Computed values

Formula & Symmetry & System & measured & Functional & Remark & Result \\
\hline
AlF3 & Pm-3m & - & - & DFT-PBEsol & - & m$_e$* 0.54 m0 \\
B3N2P & Imm2 & (100) surface, 4.1 Å film & - & DFT (LDA) & - & CBM depth below vacuum 6.01 eV \\
corderoite (Hg$_3$S$_2$Cl$_2$) & I2$_1$3 & As substitutional on S, substituted fraction x = 1/8 & undoped Hg3S2Cl2 (I213): band gap 2.56 eV (indirect) & DFT-HSE06 & doubtful & computed largest spacing between adjacent energy levels near the Fermi level 1.352 eV \\
WMo$_3$Se$_8$ & P$\bar{6}$m2 & - & - & PBE+D3(BJ) & - & length of lattice vector a 3.279 Å; c 25.50 Å \\